compound	space group	system	method	remark	result
2H-TaS2	P63/mmc	sheet, 3 layers	r²SCAN	-	mean density of states in a window of roughly ±0.2 eV centred on E_F 0.722 states/eV per atom
tetragonal BiPd2SrP	I4mm	(1 1 0) surface, 8.9 Å slab	optB88-vdW	doubtful: the cells may differ in a second way, such as a distortion that only some of them made, so their differences needn't come from the stated change	mean density of states in a window of roughly ±0.2 eV centred on E_F 0.374 states/eV per atom
monoclinic Au2Pt3Ag	C2	(1 0 0) surface, 4.6 Å slab	GGA-PBEsol	doubtful	mean density of states in a window of roughly ±0.2 eV centred on E_F 0.801 states/eV per atom
HfWN2	P-6m2	(11-20) surface, 4.4 Å film	GGA-PBEsol	-	mean density of states in a window of roughly ±0.2 eV centred on E_F 0.542 states/eV per atom
full-Heusler Co2FeGe	-	(1 1 0) surface, 8.0 Å slab	GGA-PBEsol	-	mean density of states in a window of roughly ±0.2 eV centred on E_F 0.607 states/eV per atom; spin polarization around the Fermi energy -17.86 %; largest local spin magnetic moment μ_spin 2.903 μ_B
orthorhombic TiHf2N3	Immm	(0 0 1) surface, 18.9 Å slab	GGA-PBE	-	mean density of states in a window of roughly ±0.2 eV centred on E_F 0.503 states/eV per atom
hexagonal VRu3Zr3Si2	P-62m	(10-10) surface, 11.5 Å slab	GGA-PBE	-	mean density of states in a window of roughly ±0.2 eV centred on E_F 0.883 states/eV per atom
Sr2CuO4	I4/mmm	(001) surface, 6.0 Å film	LDA	doubtful	mean density of states in a window of roughly ±0.2 eV centred on E_F 0.389 states/eV per atom
LuS	-	film, in (001) orientation,, approximately 11 Å thick, with Sc on the outermost Lu sites	r²SCAN	-	mean density of states in a window of roughly ±0.2 eV centred on E_F 0.586 states/eV per atom
monoclinic Sn2NbSe6	C2/m	two-dimensional crystal, thickness of 2 layers	LDA	-	mean density of states in a window of roughly ±0.2 eV centred on E_F 0.226 states/eV per atom
monoclinic Al3Cu2Ag	C2	(1 0 0) surface, 4.5 Å slab	optB88-vdW	doubtful	mean density of states in a window of roughly ±0.2 eV centred on E_F 0.419 states/eV per atom
GaZnAu	-	film, in (10-10) orientation,, thickness t ≈ 12 Å (ordered-cell indices)	r²SCAN	-	mean density of states in a window of roughly ±0.2 eV centred on E_F 0.349 states/eV per atom
CsCl-type MgAu	-	(1 1 0) surface, 9.2 Å slab	PBE+D3	-	mean density of states in a window of roughly ±0.2 eV centred on E_F 0.253 states/eV per atom
monoclinic Ga4ZnNi	C2/m	(1 0 0) surface, 13.3 Å slab	GGA-PBEsol	doubtful: the k-mesh, or the interpolation on it, may be too coarse	mean density of states in a window of roughly ±0.2 eV centred on E_F 0.368 states/eV per atom
VGeSn	Fdd2	(010) surface, 4.5 Å film	GGA-PBEsol	-	mean density of states in a window of roughly ±0.2 eV centred on E_F 0.787 states/eV per atom; largest local spin magnetic moment μ_spin 0.000 μ_B
Ni3Sn4	C2/m	(001) surface, 10.0 Å film	r²SCAN	-	mean density of states in a window of roughly ±0.2 eV centred on E_F 0.544 states/eV per atom